Simulation summary

wurtzite Si0.5Ge0.5 by r²SCAN+SOC (remark: doubtful: it includes the strain energy of another functional's geometry) => energy relative to the Pmma structure 16.97 meV/atom